Simulation summary

Calculations on Sc2CoAs (Amm2) (-2.4% biaxial strain in the (010) plane) with PBEsol yield a volume of 16.5 Å³ per atom.

Calculations on LaCo2Zn2 (I4/mmm) (on the lattice of LaPt2Zn2) with MACE-MPA-0 (machine-learned potential) yield a shear modulus (Hill average) of 19.95 GPa, a Young's modulus (Hill average) of 49.80 GPa, an elastic constant C11 of 61.37 GPa, an elastic constant C12 of 23.51 GPa, an elastic constant C13 of 21.45 GPa and an elastic constant C33 of 44.87 GPa.

Calculations on VTi5C6 (C2/m) (-0.75% biaxial strain in the (100) plane) with PBEsol+DMFT yield a largest lasting moment of a d shell in the paramagnet of 0.114 μB, a largest instantaneous moment of a d shell of 1.697 μB and a mass enhancement of the quasiparticles of 1.085.

With r2SCAN, we obtain for Co3Ir2Si5 (C2/m) (+0.8% uniaxial strain along [100]) a lattice constant a of 13.16 Å, a lattice constant b of 3.596 Å, a lattice constant c of 5.328 Å, a density of 9.760 g/cm³, a mean distance to the nearest neighbour of 2.315 Å and a shortest distance from Ir to its first shell of neighbours of 2.382 Å.